Calculated properties

hybrid DFT (HSE06) gives hexagonal Co3GeY2 (space group #194) a density of states N(E) averaged over approximately EF ± 0.4 eV of 0.610 states/eV per atom.

r²SCAN+SOC gives Pd_Cu in cubic AsCu3S4 (space group #215) (doped with 8.33% palladium) a density of states N(E) averaged over approximately EF ± 0.4 eV of 0.369 states/eV per atom.